Calculated properties

SevenNet-l3i5 (machine-learned potential) predicts that the osmium nickel silicide OsNi₂Si [Fm-3m] (remark: without LO-TO splitting) has a maximum zone-center phonon frequency (no LO-TO splitting) of 167 cm^-1.

PET-OMAD-S (machine-learned potential) gives Al₂PAs [P3m1] an elastic stiffness constant C44 of 31.26 GPa, a Voigt-Reuss-Hill Poisson ratio ν_VRH of 0.282, an empirically predicted hardness HV of 5.705 GPa, a longitudinal acoustic velocity (polycrystalline average) of 6.372 km s⁻¹, a transverse elastic wave velocity in the polycrystal of 3.510 km s⁻¹ and a Debye temperature ΘD from the average sound velocity of 417.9 K.

PBE gives the gallium aluminum antimonide Ga₃AlSb₄ [P3m1] a bulk modulus of 45 GPa.

SevenNet-l3i5 (machine-learned potential) predicts that HgMn2SeTe2 [P3m1] (remark: not the ground state; without LO-TO splitting) has a maximum zone-center phonon frequency (no LO-TO splitting) of 183 cm^-1.

PBE gives CuPt-type InGaAs₂ (remark: without LO-TO splitting) a maximum zone-center phonon frequency (no LO-TO splitting) of 240 cm^-1.

PBEsol predicts that W2MoN3 [Amm2] (+2% biaxial strain in the (001) plane, other dimensions held) has a computed band gap Eg of 0.00 eV.

SevenNet-l3i5 (machine-learned potential) gives NiIrGe [P4/nmm] a cell volume per atom of 13.5 Å^3/atom.

PBEsol predicts that Mg₆S₃Se₂Te [Cm] has an average of the 4 shortest interatomic distances from the Mg site of 2.546 Å.